HgZn7S7Se (P3m1, trigonal); Stillinger-Weber (force field); elastic tensor component C44 22.36 GPa; VRH Poisson's ratio 0.366; isotropic aggregate V_P 4.696 km s⁻¹; S-wave velocity of the polycrystalline material 2.156 km s⁻¹; θ_D from elastic constants 263.5 K
ScNiZnAl (F-43m, cubic); HSE12; elastic tensor component C44 69.10 GPa; VRH Poisson's ratio 0.306; isotropic aggregate V_P 5.755 km s⁻¹; S-wave velocity of the polycrystalline material 3.040 km s⁻¹; θ_D from elastic constants 412.2 K
Na2PdI6 (R-3, rhombohedral); PET-MAD-S 1.6+D3(BJ) (machine-learned potential); elastic tensor component C44 8.84 GPa; VRH Poisson's ratio 0.303
PbGeSeO6 (P312); MACE-MPA-0 (machine-learned potential); elastic tensor component C44 36.41 GPa; VRH Poisson's ratio 0.298; isotropic aggregate V_P 5.130 km s⁻¹; S-wave velocity of the polycrystalline material 2.750 km s⁻¹; θ_D from elastic constants 385.6 K
Ta2Ru4NiRh (P4/mmm, tetragonal); SevenNet-0 (machine-learned potential); elastic tensor component C44 29.67 GPa; VRH Poisson's ratio 0.427; isotropic aggregate V_P 4.812 km s⁻¹; S-wave velocity of the polycrystalline material 1.714 km s⁻¹; θ_D from elastic constants 237.7 K
Cd4MnSe4Te (I-4, tetragonal); HSE06; elastic tensor component C44 22.52 GPa; largest atomic spin magnetic moment 4.567 μB; VRH Poisson's ratio 0.351; isotropic aggregate V_P 3.598 km s⁻¹; S-wave velocity of the polycrystalline material 1.726 km s⁻¹; θ_D from elastic constants 187.0 K
BaLaTi2O5 (P4/mmm, tetragonal); SevenNet-l3i5 (machine-learned potential); elastic tensor component C44 55.60 GPa; VRH Poisson's ratio 0.286; isotropic aggregate V_P 6.000 km s⁻¹; S-wave velocity of the polycrystalline material 3.282 km s⁻¹; θ_D from elastic constants 455.0 K
LiZrRhGe (F-43m); r²SCAN; elastic tensor component C44 96.93 GPa; VRH Poisson's ratio 0.297; isotropic aggregate V_P 5.621 km s⁻¹; S-wave velocity of the polycrystalline material 3.020 km s⁻¹; θ_D from elastic constants 406.0 K
Ag3Co3Al (R3m, rhombohedral); SevenNet-l3i5 (machine-learned potential); elastic tensor component C44 21.64 GPa; VRH Poisson's ratio 0.380; isotropic aggregate V_P 4.300 km s⁻¹; S-wave velocity of the polycrystalline material 1.892 km s⁻¹; θ_D from elastic constants 260.9 K
AuSbO2 (R-3m, rhombohedral); AM05; elastic tensor component C44 7.29 GPa; VRH Poisson's ratio 0.425; isotropic aggregate V_P 3.867 km s⁻¹; S-wave velocity of the polycrystalline material 1.394 km s⁻¹; θ_D from elastic constants 181.6 K
Ca3SO6 (R-3), on the lattice of Ca3SeO6; MACE-MPA-0 (machine-learned potential); elastic tensor component C44 43.17 GPa; VRH Poisson's ratio 0.215; isotropic aggregate V_P 6.654 km s⁻¹; S-wave velocity of the polycrystalline material 4.010 km s⁻¹; θ_D from elastic constants 565.7 K
CsK5P2 (P3m1, trigonal), keeping the RbK5P2 lattice; PET-OMat-S (machine-learned potential); elastic tensor component C44 5.24 GPa; VRH Poisson's ratio 0.333; isotropic aggregate V_P 3.147 km s⁻¹; S-wave velocity of the polycrystalline material 1.575 km s⁻¹; θ_D from elastic constants 157.6 K